First-principles data

| Crystal | Symmetry | Case | Theory | Remark | Result |
|---|---|---|---|---|---|
| monoclinic Bi5Sb7(010) slab | Cm, No. 8 | slab thickness = 19.9 Å | BEEF-vdW | - | ionization potential (IP) 4.6 eV |
| monoclinic Mo6W3Nb2(100) slab | C2/m, No. 12 | slab thickness = 14.2 Å | DFT-PBEsol | - | surface energy 3.3 J/m2 |
| cubic V4Co3CaO12 | Im-3, No. 204 | - | DFT-PBEsol | - | near-Fermi-level density of states (DOS, window half-width ≈ 0.4 eV) 0.844 states/eV per atom; spin polarization near E_F -25.76 %; largest local magnetic moment (spin contribution) 1.257 μB |
| Sr2In2Al | C2/m | (100) surface, 10.4 Å film | DFT-HSE06 | - | theoretical band gap 0.0 eV |
| monoclinic BeCs2O2 | C2/m, No. 12 | neutral cesium vacancy (VCs) (5-fold site), 30 atoms/cell | DFT-r2SCAN | - | total spin moment per cell 1 μB; largest local magnetic moment (spin contribution) 0.249 μB |
| 211 MAX phase AlNb2C | - | - | OFR2 | - | near-Fermi-level density of states (DOS, window half-width ≈ 0.4 eV) 0.376 states/eV per atom |
| Mn2PtNi9 | Cmmm | neutral Pt-on-Ni antisite (site 4 of 4), 24-atom cell, from the pure elements | DFT (LDA) | doubtful: it includes the strain energy of another functional's geometry | E_form -0.5 eV |
| tetragonal Sn4Ni | P4/nbm, No. 125 | substitutional aluminum impurity at the tin site (AlSn), Al doping level: 12.5% | DFT-PBEsol | - | near-Fermi-level density of states (DOS, window half-width ≈ 0.4 eV) 0.440 states/eV per atom |
| rhombohedral Cu2La2SO3 | R-3m, No. 166 | - | DFT-PBEsol | - | median energy of optical transitions 5.479 eV |
| orthorhombic Nb8Ge | Fmmm, No. 69 | - | MS-B86bl | - | theoretical band gap 0.0 eV |
| YCr6Ge6 | P6/mmm | (10-11) surface, 11.6 Å film | MACE-MPA-0 (machine-learned potential) | - | surface energy 1.5 J/m2 |
| cubic BiInAg4 | F-43m, No. 216 | substitutional lead impurity at the indium site (PbIn), site fraction 1/4 | PET-MAD-S 1.6 (machine-learned potential) | - | ΔE_sub -0.1 eV |
| cubic Cu5Mg | F-43m, No. 216 | substitutional zinc impurity at the magnesium site (ZnMg), site fraction 1/4 | AM05 | - | near-Fermi-level density of states (DOS, window half-width ≈ 0.4 eV) 0.339 states/eV per atom |
| hexagonal RuTiP(10-10) slab | P-62m, No. 189 | slab thickness = 16.1 Å | DFT-HSE06 | doubtful: it includes the strain energy of another functional's geometry | surface energy 2.7 J/m2 |
| monoclinic AlGaMgSe2Te2 | C2, No. 5 | - | DFT-r2SCAN | doubtful | directional harmonic mean hole mass ⟨1/m_h*⟩⁻¹ 0.423 m0 |
| hexagonal Ga3PdLa3Ge2 | P-62m, No. 189 | substitutional bismuth impurity at the germanium site (BiGe), Bi doping level: 25% | r2SCAN+SOC | - | near-Fermi-level density of states (DOS, window half-width ≈ 0.4 eV) 0.458 states/eV per atom |